Calculated properties

Q: What does PBEsol give for the hafnium zirconium nitride Hf₄Zr₃N₇ (R3̄m, no. 166) (strained +1.5% in shear between [0001] and [11̄00])?
A: The average DOS within approximately ±0.4 eV of the Fermi level is 0.303 states/eV per atom, the E(ε) − E(0) is 1.700 meV atom⁻¹ and the shearing stress (τ) is 3.132 GPa.

Q: What does PBEsol give for NbO₈Si₂Zr (I4̄m2, no. 119) (biaxial ε_∥ = +1.5%, (110) plane)?
A: The average DOS within approximately ±0.4 eV of the Fermi level is 0.254 states/eV per atom, the E(ε) − E(0) is 4.313 meV atom⁻¹ and the average in-plane stress (tensile positive) is 4.462 GPa.

Task: estimate the PBE result for Ag10Cu2Sn3Sb (Pm).
Answer: average DOS within approximately ±0.4 eV of the Fermi level 0.262 states/eV per atom

Task: estimate the PBE+D3(BJ) result for the molybdenum vanadium sulfide Mo₃VS₈ (Imm2, no. 44) (+1.5% axial strain along [001] at fixed cross-section).
Answer: average DOS within approximately ±0.4 eV of the Fermi level 0.242 states/eV per atom, E(ε) − E(0) 2.465 meV atom⁻¹ and longitudinal stress in uniaxial tension (+) or compression (−) 3.183 GPa

Q: What does LAK give for AlGaNSb (Pc, no. 7) (+1.5% strain applied along the [001] axis)?
A: The average DOS within approximately ±0.4 eV of the Fermi level is 0.064 states/eV per atom.

Q: What does PBE give for copper iron diselenide (CuFeSe₂) (P4̄2m, no. 111)?
A: The average DOS within approximately ±0.4 eV of the Fermi level is 0.315 states/eV per atom and the maximum atom-resolved spin moment is 3.089 μB.

Task: estimate the vdW-DF-cx result for C₅GeSi₅Sn (Cm, no. 8) (biaxial ε_∥ = -2%, (001) plane).
Answer: average DOS within approximately ±0.4 eV of the Fermi level 0.141 states/eV per atom

Q: What does SCAN give for the titanium tungsten molybdenum silicide TiW₂MoSi₈ (Cmmm, no. 65)?
A: The average DOS within approximately ±0.4 eV of the Fermi level is 0.244 states/eV per atom.

Task: estimate the PBE result for rock-salt titanium monosulphide.
Answer: average DOS within approximately ±0.4 eV of the Fermi level 0.953 states/eV per atom

Q: What does SCAN give for TaReS4 (P-3m1) (at 6 GPa)?
A: The average DOS within approximately ±0.4 eV of the Fermi level is 0.650 states/eV per atom.

Task: estimate the r2SCAN+D3(BJ) result for BInN₂ (R3, no. 146) (remark: doubtful).
Answer: average DOS within approximately ±0.4 eV of the Fermi level 0.049 states/eV per atom

Task: estimate the r2SCAN+rVV10 result for the tin cadmium oxide Sn₅CdO₆ (P4mm, no. 99).
Answer: average DOS within approximately ±0.4 eV of the Fermi level 0.147 states/eV per atom